We ran r²SCAN on Nb<sub>Hf</sub> in m-hafnium(IV) oxide (total magnetic moment 0 μB for q = +1 and 1 μB for q = 0) (remark: from an extrapolated curve; such barriers missed their lab check, and real ones can be far lower) and found that its classical capture barrier from the configuration-coordinate curves (electron capture at charge +1) is 0.12 eV.